α-aluminum(III) oxide, La on the Al site neighboring C on the Al site, charge +2, spin 1/2, about C1 symmetry, nucleus: Al with 5 O at 1.79 to 1.97 Å, 2.69 Å from the atom with the most spin by DD-PBE0 on HSE06 geometries → e²qQ/h of ²⁷Al 6.87 MHz, spin density integrated over the atom's Voronoi cell -0.005 electrons
w-aluminium nitride, Mg on the Al site neighboring Be on the Al site, charge 0, spin 1, about C1 symmetry, nucleus: Al with 4 N at 1.87 to 1.92 Å, 3.79 Å from the atom with the most spin by PBEsol on HSE06 geometries → e²qQ/h of ²⁷Al 4.32 MHz, spin density integrated over the atom's Voronoi cell 0.003 electrons